DFT results

BaCuO2 (P4/mmm); r2SCAN; near-Fermi-level density of states (DOS, window half-width ≈ 0.4 eV) 0.203 states/eV per atom
SiGe3S4Se4 (P1); rev-vdW-DF2; E_mix (ref. SiSSe and GeSSe, both P21/c) 0.486 meV atom⁻¹
Hf2ZrS2Se4, atomically thin sheet; HISS; VBM depth below vacuum 6.7 eV
Ga4TeSeS2, Sb_Se in a sheet, 1 out of 4; MS1; net magnetic moment of the simulation cell (spin only) 1 Bohr magnetons; maximum site-projected spin moment 0.188 Bohr magnetons